At the r2SCAN+rVV10 level, Y2HgS4 in P-1 shows a volume of 26 Å³ per atom. According to VASP (PBEsol with hybrid band edges), Ge, doped with 10^20.55 cm⁻³ Ga, grown at 900 °C (remark: in holes, at the solubility limit) has a log10 of the doping limit per cm³ of 20.67. According to r²SCAN, interstitial H in DyCoAl4Si2 in P4/mmm (remark: 4f moments left out) has a binding energy of one added H atom of -0.27 eV, a volume that one added H atom takes up of 2.4 Å³ and a change of the cell's net moment with one H atom added of 0.00 μB. At the HSE (33% exact exchange) level, cubic GaN, doped with 10^15.8 cm⁻³ Mg, grown at 1100 °C with anion share 1 and 10^0 bar of hydrogen, annealed at 860 °C (remark: hydrogen from H2 or its compound with the anion, whichever gives it the lower chemical potential) shows an acceptor level of 0.351 eV. At the r²SCAN level, Li2Mg2AlP3 in Imm2 shows a volume of 19 Å³ per atom. At the r²SCAN level, Ca4S3F2 in R-3m shows a magnetic moment of 0.0 μB per atom. At the r²SCAN level, Sm3Ni2RuAl3 in P-62m (remark: 4f moments left out) shows a magnetic moment of 0.0 μB per atom. According to r²SCAN, Li3CuSiS4 in Pnma has a density of 2.54 g/cm³, an energy above competing phases of 26 meV/atom and a cohesive energy of 3.89 eV/atom. According to r²SCAN, MgAs2O6 in P4_2/mnm has a computed least direct gap of 1.49 eV. At the VASP (PBEsol) level, 1000 °C-grown ZnSe + 7% ZnS alloy (anion share 0.31, N dopant at 10^16.89 atoms/cm³) shows a log10 of the holes per cm³ of 16.84 and a supersaturation of -0.305 eV. At the r2SCAN+rVV10 level, Rb2TeF6 in Fm-3m shows a magnetic moment of 0.0 μB per atom. At the VASP (PBEsol) level, Si_(1−x)Ge_x (x = 5%) doped with 10^18.5 cm⁻³ B and grown at 900 °C (remark: in holes, at the solubility limit) shows a log10 of the doping limit per cm³ of 19.68. In the lab, Co (fcc, Fm-3m) shows a work function of 5 eV. According to GGA-PBE, the (111) surface plane of cobalt metal (Co) in Fm-3m (spin polarisation off) has a work function of 5.2 eV. According to r2SCAN, from the Fermi surface, Mg3V5B12 in P-6m2 has a mean plasma frequency of 4.46 eV. At the GGA-PBE level, the (001) surface plane of LaSn in Cmcm shows a surface energy of 0.8 J/m². At the r2SCAN+rVV10 level, the (110) surface plane of tetragonal germanium disulphide in I-42d shows a surface energy of 0.6 J/m². According to r²SCAN, the (112) surface plane of LaIrP in I4_1md has an adsorption energy of whole CH4 in r2SCAN of -0.21 eV and an energy of CH4's fragments side by side in r2SCAN of -0.41 eV. At the r²SCAN level, TiMo2Si6 in C222 shows a volume of 14 Å³ per atom. At the r²SCAN level, Nd2Ni4GeP3 in P4mm shows a formation energy of -1.0 eV per atom. According to our DFT code (PBEsol), Al2O3: α-Al2O3 with 1 C and 2 Ga added, and 1 Al and 1 O removed, in charge state −1, structure 8789d1 has an energy from the start of -2.08 eV. According to RPBE energies in a Boltzmann average over cells with 0 to 3 CO, Pd(111) with a surface layer of Pd3Au (T = 20 °C, strain = −2%) has a CO coverage of 0.50 ML. Experiment gives Na2Ge4O9 (P63/m) a density of 4.41 g/cm³ (single crystal, 300 K). At the r²SCAN level, Na2Ge4O9 in C2 shows a density of 4.51 g/cm³, an energy above competing phases of 51 meV/atom and a cohesive energy of 4.73 eV/atom. At the VASP (PBEsol) level, SnO grown in a hydrogen ambient (10^−3 bar, 700 °C, anion share 1) with Na at a doping level of 10^19.8 cm⁻³ (remark: hydrogen from H2 or its compound with the anion, whichever gives it the lower chemical potential) shows a log10 of the holes per cm³ of 19.87, an acceptor level of 0.0606 eV and a supersaturation of 0.0675 eV. According to vdW-DF-cx, Hf2Br6Cl in P-1 has a volume of 30 Å³ per atom. At the r2SCAN+rVV10 level, Be4GaSbTe4 in Imm2 shows a formation energy of -0.4 eV per atom. According to GGA-PBE, the (001) surface of CsIr2P2 in I4/mmm (another cut) has a surface energy of 0.5 J/m². According to r2SCAN+rVV10, BaMg2Bi2 in P-3m1 has a computed least direct gap of 1.11 eV. According to r²SCAN, the (211) surface of Ca6GaAsO2 in Fm-3m has a surface energy of 0.9 J/m². At the RPBE level, the (001) surface plane of CaThZr2Sb2 in Pmma (remark: on (001), next to Ca, Sb and Th) shows a barrier to splitting gaseous N2 in RPBE of 1.40 eV, a barrier to splitting adsorbed N2 in RPBE of 1.87 eV and a transition-state energy for splitting N2 in RPBE of 1.40 eV. According to r²SCAN, La3Fe2H13 in R3m has a volume of 11 Å³ per atom. At the r²SCAN level, DyMgSi in Pnma shows a volume of 21 Å³ per atom. At the r2SCAN+rVV10 level, Tl2CuIrCl6 in R3 shows a magnetic moment of 0.0 μB per atom.